Hf5Fe2Au [I4/mcm], neutral Au vacancy, 32-atom cell, from the pure elements by HSE06 (remark: doubtful: it includes the strain energy of another functional's geometry) => defect formation enthalpy ΔH<sub>f</sub> 2.37 eV
Al<sub>2</sub>Ca<sub>3</sub>Si<sub>2</sub> [C2/m, #12], Ge<sub>Al</sub> defect, 1 in 10 by r²SCAN => substitutional energy -0.33 eV